Simulation summary

r²SCAN predicts that tetragonal Ni₂Si(100) surface in P4/nmm, no. 129 (film 11.9 angstroms in thickness) has a DOS within ~0.2 eV of EF of 0.353 states/eV per atom.